First-principles data

Formula, Space group, Method, Remark, Electron band mass [mₑ]
Ca2CdS3, Immm, r²SCAN+D3(BJ)-ATM, -, 0.48
MgHgSeTe, P3m1, TASK, -, 0.11
Sc₄Se₅S, "Fdd2, #43", PBEsol, doubtful, 0.36
Al₂CO, "P4̄m2, #115", PBEsol, -, 0.26
SnSi₅, "I4̄m2, #119", r2SCAN, -, 0.28
ZnIn2PbCl6, R3, HSE06, -, 0.42
BaZrAsPO₈, "Cm, #8", r2SCAN, doubtful, 1.73
Mo3WN8, P-6m2, optB86b-vdW, doubtful, 0.63
RbCsPtC₂, "P3m1, #156", PBEsol, -, 0.32
K₂CaSn₂S₄, "C2/m, #12", PBEsol, -, 0.43
MgGeSbAsO8, Cm, r²SCAN+rVV10, -, 0.36
LiCa₂NTe, "P4/mmm, #123", LAK, -, 0.34